anticotunnite Na<sub>2</sub>S(010), 8.6 Å thick by PBEsol => calculated bandgap 1.9 eV